Simulation summary

PBE+D3(BJ) predicts that orthorhombic Cu2GeSe3 (space group Imm2) has a density of states within about 0.2 eV of the Fermi level of 0.172 states/eV per atom.